Crystal & Space group & System & Method & Remark & Result \\
\hline
diamond cubic Si & - & As$_{Si}$–Si$_{i}$, total spin moment of 1 μB in the +2 charge state and 0 μB in the +1 charge state, with a metastable structure in the +1 charge state & DFT (r2SCAN) & one charge is never the lowest (negative U); it has rearranged away from the named sites; the pair isn't bound at some charges; such values missed their lab check & Franck–Condon relaxation energy in charge state +2 after a vertical transition from charge state +1 0.27 eV; Huang–Rhys factor in charge state +2, starting from the geometry of charge state +1 14; accepting-mode phonon energy ħΩ for charge state +2, along the +2/+1 configuration coordinate 19 meV; Franck–Condon relaxation energy in charge state +1 after a vertical transition from charge state +2 0.18 eV; Huang–Rhys factor in charge state +1, starting from the geometry of charge state +2 13; accepting-mode phonon energy ħΩ for charge state +1, along the +2/+1 configuration coordinate 14 meV \\
a parallel bilayer of GaSe-type AlSe on PtSe2 midway between AbC AbbA and AbC BccB stacking & - & sites lettered from the bottom, anions in capitals, strained to a common lattice & optB86b-vdW & not checked against measurements; sensitive to the choice of valence shells & energy relative to AbC AbbA stacking 18.03 meV per unit cell; van der Waals gap (distance between facing atomic planes) 3.249 Å \\
4H-SiC & - & Be$_{Si}$–P$_{Si}$, 4H, q = -1, Si site with 4 C at 1.88–1.89 Å and Si site with 4 C at 1.89–1.90 Å & DFT (r2SCAN) & - & C Bader charge (one atom, 1.1 Å from the defect center) -2.50 e; C Bader charge (one atom, 2.1 Å from the defect center) -2.76 e; mean Bader charge per atom for 2 C atoms lying 2.4 Å from the defect center -2.47 e; mean Bader charge per atom for 4 Si atoms lying 2.6 Å from the defect center 2.73 e; mean Bader charge per atom for 2 C atoms lying 3.0 Å from the defect center -2.75 e; C Bader charge (one atom, 3.2 Å from the defect center) -2.49 e \\
wurtzite GaN & P63mc & Mn on Ga's site next to P on N's site, charge +1, spin 3/2, about Cs symmetry & PBEsol on HSE06 geometries & - & total spin-up minus spin-down population of the Ga atoms 0.14 electrons; total spin-up minus spin-down population of the Mn atoms 2.68 electrons; total spin-up minus spin-down population of the N atoms 0.23 electrons; total spin-up minus spin-down population of the P atoms -0.06 electrons \\
amorphous In-Ga oxide (In:Ga = 1:1) & - & O atom (bonded to 3 In and 1 Ga at 1.97 to 2.40 Å), defect-free, quenched sample 8 & DFT (r2SCAN) & such values missed their lab check; a learned potential made the glass & C_Q(¹⁷O) 4.33 MHz; η (EFG) 0.72 \\
vapor-phase ligand metathesis of TaH$_{3}$F$_{2}$ with BH$_{3}$ giving TaH$_{4}$F and BH$_{2}$F & - & - & ωB97M-V//ωB97X-D3(BJ) & not checked against measurements & enthalpy change of the reaction at 298 K 80.7 kJ/mol; Gibbs free energy change for the reaction at 100 °C and 1 bar 70.1 kJ/mol; Gibbs free energy change for the reaction at 200 °C and 1 bar 67.3 kJ/mol; Gibbs free energy change for the reaction at 300 °C and 1 bar 64.6 kJ/mol; Gibbs free energy change for the reaction at 400 °C and 1 bar 61.8 kJ/mol \\
BaTiO$_{3}$ (perovskite, 8 f.u.) with Er-for-Ti substitution (×2) and O vacancy (×1) & - & minimum-energy configuration among those sampled, fully optimized, P1 symmetry, a ≤ b ≤ c in pseudocubic notation & PBEsol on r²SCAN+rVV10 geometries & this method missed its lab check & high-frequency dielectric constant along a 5.14; optical dielectric constant along the b axis 5.15; c-axis electronic dielectric constant 5.01 \\
TiO$_{2}$ glass & - & reaction Ti-O + HCl → Ti-Cl + H-O of one molecule with one Ti-O bond, attack on the Ti of an TiO5 unit at one 1.92 Å bond chosen for a low saddle point, leaving O shared by 3 Ti at 101° and 131° to that bond & r²SCAN on r²SCAN+rVV10 geometries & the same calculation in r2SCAN+rVV10 missed its lab check on reaction energies; a learned potential made the glass; other bonds change too; the search is unsure in glasses with a metal; the attacked bond doesn't fully break & E(product) − E(empty glass) − E(free molecule) 0.37 eV \\